| compound | symmetry | case | theory | remark | result |
|---|---|---|---|---|---|
| CsRbCdSnTe4 | No. 23 | - | DFT-LDA | doubtful: it includes the strain energy of another functional's geometry | energy of mixing from Rb2CdSnTe4 and Cs2CdSnTe4 in the I-42m structure 3.957 meV/atom |
| Fe3Pt2Ni2 | No. 2 | - | r2SCAN meta-GGA | - | density of states within about 0.4 eV of the Fermi level 0.709 states/eV per atom; spin polarisation near the Fermi level -61.41 %; largest spin moment on one atom 3.162 μB |
| SrCuGe | No. 109 | (110) surface plane, 12.1 Å thin film | r2SCAN meta-GGA | - | mean distance to the nearest neighbour 2.657 Å; distance between the film's outermost nuclei 10.72 Å; shortest distance between two atoms 2.319 Å |
| NiAl3 (nickel trialuminide) | No. 62 | Hg_Al (3-fold site), on 1 of 24 sublattice sites | DFT-LDA | doubtful: it includes the strain energy of another functional's geometry | substitution energy 0.50 eV |
| Cd5STe4 | Cm | (010) surface, 6.8 Å film | r2SCAN+D4 | - | ionization potential 5.59 eV |
| Ti2Ag | No. 139 | Cd_Ti, 10% Cd doping | PBEsol+DMFT | - | largest lasting moment of a d shell in the paramagnet 0.178 μB; largest instantaneous moment of a d shell 1.701 μB |
| Fe6Ga4Si3Ge5 | No. 38 | - | optPBE-vdW | - | density of states within about 0.4 eV of the Fermi level 0.448 states/eV per atom |
| Y4Co4InGa | No. 83 | - | PBEsol+DMFT | - | largest lasting moment of a d shell in the paramagnet 0.297 μB; largest instantaneous moment of a d shell 1.445 μB; mass enhancement of the quasiparticles 1.472 |
| Pt2Al3 | No. 164 | In_Al (6-fold site), on 1 of 27 sublattice sites | BLYP | doubtful: it includes the strain energy of another functional's geometry | substitution energy 1.68 eV |
| RhCo3 | No. 221 | Cu_Rh, on 1 of 8 sublattice sites | HSE06 hybrid DFT | - | density of states within about 0.4 eV of the Fermi level 0.372 states/eV per atom; spin polarisation near the Fermi level -58.00 %; net spin moment of the cell 55.84 μB; largest spin moment on one atom 2.180 μB |
| C2N2H5Cl | No. 36 | nanosheet, 1 ML | HSE06+D3 | - | cleavage energy 0.19 J/m2 |
| Ni7PdPt8 | Fmmm | close pair | CHGNet 0.3.0 (machine-learned potential) | - | interaction energy of the pair (negative for attraction) -0.051 eV |
| Sb2SSe2 | No. 160 | nanosheet, 2-layer | rVV10 | doubtful | ionization potential 6.02 eV |
| Al4Si4Te3Se | No. 6 | - | mTASK | - | hole mass (harmonic mean over directions) 0.474 m_e |
| Bi5Se8 | F-43m | (001) surface, 6.0 Å film | PET-OMat-S (machine-learned potential) | - | surface energy 0.12 J/m2 |
| MgGa2 | No. 139 | - | PET-OMat-S (machine-learned potential) | - | lowest optical phonon at the zone centre (negative if imaginary) 77.26 cm⁻¹ |